DFT results

Q: What does r2SCAN give for a dilute solid solution of palladium in RuB (space group P-6m2)?
A: The enthalpy of solution of Pd substituting for Ru is 0.99 eV, the E_sol(Pd_Ru) at the solubility limit is 1.23 eV and the change in supercell volume on replacing one ruthenium atom with palladium is 1.6 Å³.